Q: What does rev-vdW-DF2//r2SCAN+rVV10 give for In(acac)3 adsorbed on hydroxylated bixbyite In2O3(111), with 3.4 bridging OH per nm² (coverage 0.56 per nm², intact) (remark: not checked against measurements; partly dissociated, with a bond stretched by over 18%; a bond of the surface opens)?
A: The ΔE_ads (negative means binding) is -1.68 eV.

Task: estimate the optB88-vdW//rev-vdW-DF2 result for AlH3(N(CH3)3) adsorbed on Al-terminated θ-CuAl2(001) precovered with 1.1 hfac per nm² (1.83 nm² cell, hfac: hexafluoroacetylacetonate) (remark: the same calculation in rev-vdW-DF2 missed its lab check on clean surfaces).
Answer: binding energy to the surface (negative if bound) -1.98 eV